Computed values

| crystal | space group | system | functional | remark | result |
|---|---|---|---|---|---|
| InGa2AlO6 | Pna21 | (010) surface | band alignment in G0W0 (on r²SCAN's bands) | - | ionization energy (G0W0) 9.77 eV; EA (G0W0, most stable surface) 4.83 eV |
| (001) Sr₄Bi₂ScAlO₁₂ surface | P1̄, no. 2 | against: water | band alignment in G0W0 (on r²SCAN's bands) | from the mean of two faces 2.0 eV apart | ionization energy (G0W0) 6.44 eV; electron affinity from one-shot GW 2.84 eV; G₀W₀ band-edge margin for HER at pH 7 1.18 eV; G0W0 driving force for oxygen evolution at pH 7 1.18 eV; lesser of the water reduction and oxidation margins at pH 7 from G_0W_0 band edges of the most stable face 1.18 eV |
| (001) HfGeO₄ surface | I4₁/a, no. 88 | - | band alignment in G0W0 (on r²SCAN's bands) | - | ionization energy (G0W0) 9.38 eV; EA (G0W0, most stable surface) 2.47 eV |
| (112̄0) Fr₃SbTe₃ surface | R3m, no. 160 | - | band alignment in G0W0 (on r²SCAN's bands) | about 1.4 eV more on a face of like energy | ionization energy (G0W0) 3.81 eV; EA (G0W0, most stable surface) 1.25 eV |
| (0001) InCrNbO₇ surface | P3̄, no. 147 | - | band alignment in G0W0 (on r²SCAN's bands) | - | ionization energy (G0W0) 10.27 eV; EA (G0W0, most stable surface) 6.48 eV |
| V2W2O11 | C2/m | (001) surface | band alignment in G0W0 (on r²SCAN's bands) | - | ionization energy (G0W0) 8.97 eV; EA (G0W0, most stable surface) 6.63 eV |
| (100) SrNdGaO₄ surface | Pna2₁, no. 33 | against: CdTe | G0W0 from r²SCAN, with the vacuum from r²SCAN | 4f levels left out | ionization energy (G0W0) 5.86 eV; electron affinity from one-shot GW -0.24 eV |
| (100) Li₂TlCa₄InO₈ surface | I4mm, no. 107 | against: TiO2 | band alignment in G0W0 (on r²SCAN's bands) | a learned potential puts a cut that couldn't be used 0.09 J/m² lower | ionization energy (G0W0) 5.15 eV; electron affinity from one-shot GW 3.98 eV; ΔE_c relative to rutile TiO₂ (G₀W₀, lowest-energy surface) 0.80 eV; G0W0 hole injection barrier from rutile TiO₂ -3.02 eV; G₀W₀ limiting barrier height for carriers from rutile TiO₂ -3.02 eV |
| (101̄4) NaYTe₂ surface | R3̄m, no. 166 | - | band alignment in G0W0 (on r²SCAN's bands) | about 1.7 eV less on a face of like energy | ionization energy (G0W0) 5.87 eV; EA (G0W0, most stable surface) 3.43 eV |
| BiScSnO6 | P321 | (10-10) surface | band alignment in G0W0 (on r²SCAN's bands) | about 0.5 eV less on a face of like energy | ionization energy (G0W0) 8.99 eV; EA (G0W0, most stable surface) 6.00 eV |
| La3ZnGaS7 | P63 | (10-10) surface, against: water | band alignment in G0W0 (on r²SCAN's bands) | - | ionization energy (G0W0) 6.42 eV; electron affinity from one-shot GW 2.82 eV; G₀W₀ band-edge margin for HER at pH 7 1.20 eV; G0W0 driving force for oxygen evolution at pH 7 1.16 eV; lesser of the water reduction and oxidation margins at pH 7 from G_0W_0 band edges of the most stable face 1.16 eV |
| (011̄2) Sc₂Cr₃O₁₂ surface | R3̄, no. 148 | - | band alignment in G0W0 (on r²SCAN's bands) | - | ionization energy (G0W0) 9.49 eV; EA (G0W0, most stable surface) 4.92 eV |
| CsIrAs2Se6 | C2/m | (010) surface, against: InP | band alignment in G0W0 (on r²SCAN's bands) | - | ionization energy (G0W0) 5.88 eV; electron affinity from one-shot GW 4.76 eV; electron injection barrier from InP at the most stable face (G0W0) -0.23 eV; G0W0 valence band offset (hole barrier) from InP at the most stable surface -0.11 eV; G0W0 limiting barrier height from InP -0.23 eV |
| (100) B1 LuN surface | - | - | band alignment in G0W0 (on r²SCAN's bands) | - | ionization energy (G0W0) 4.11 eV; EA (G0W0, most stable surface) 3.37 eV |
| (0001) Ta₄V₂Re₄O₂₉ surface | R32, no. 155 | - | band alignment in G0W0 (on r²SCAN's bands) | the crystal distorts in a learned potential | ionization energy (G0W0) 9.79 eV; EA (G0W0, most stable surface) 7.58 eV |
| Na₂MgTi(PO₄)₂(SO₄) | Cc, no. 9 | (010)-oriented surface | band alignment in G0W0 (on r²SCAN's bands) | - | ionization energy (G0W0) 8.89 eV; EA (G0W0, most stable surface) 3.75 eV |
| (100) InBrF₂ surface | C222₁, no. 20 | - | G0W0 from r²SCAN, with the vacuum from r²SCAN | - | ionization energy (G0W0) 9.97 eV; electron affinity from one-shot GW 5.84 eV |
| (100) Pb₄ZrTiO₁₂ surface | Cmmm, no. 65 | - | band alignment in G0W0 (on r²SCAN's bands) | - | ionization energy (G0W0) 8.44 eV; EA (G0W0, most stable surface) 6.29 eV |
| (001) HfTiMoO₇ surface | P2₁/m, no. 11 | - | band alignment in G0W0 (on r²SCAN's bands) | the crystal distorts in a learned potential | ionization energy (G0W0) 9.54 eV; EA (G0W0, most stable surface) 5.63 eV |
| (010) Li₄BiTa₂SbO₁₂ surface | Pc, no. 7 | - | band alignment in G0W0 (on r²SCAN's bands) | a learned potential puts a cut that couldn't be used 0.31 J/m² lower | ionization energy (G0W0) 9.09 eV; EA (G0W0, most stable surface) 6.01 eV |
| (010) Tl₃CaCdTa₃O₁₄ surface | C2/c, no. 15 | - | G0W0 from r²SCAN, with the vacuum from r²SCAN | a learned potential puts a cut that couldn't be used 0.20 J/m² lower | ionization energy (G0W0) 7.77 eV; electron affinity from one-shot GW 4.95 eV |
| Tl3Zn2Ta3O14 | R-3m | (11-20) surface | band alignment in G0W0 (on r²SCAN's bands) | from the mean of two faces 0.8 eV apart; a learned potential puts a cut that couldn't be used 0.13 J/m² lower; the crystal distorts in a learned potential | ionization energy (G0W0) 8.69 eV; EA (G0W0, most stable surface) 6.99 eV |
| Bi2MgO4 | R-3m | (0001) surface | band alignment in G0W0 (on r²SCAN's bands) | - | ionization energy (G0W0) 7.55 eV; EA (G0W0, most stable surface) 5.21 eV |
| (001) Ba₂ZnAs₂S₆ surface | P2₁, no. 4 | against: CdTe | band alignment in G0W0 (on r²SCAN's bands) | - | ionization energy (G0W0) 7.05 eV; electron affinity from one-shot GW 3.78 eV; electron injection barrier from CdTe at the most stable face (G0W0) 0.71 eV; G0W0 valence band offset (hole barrier) from CdTe at the most stable surface 0.77 eV; G0W0 limiting barrier height from CdTe 0.71 eV |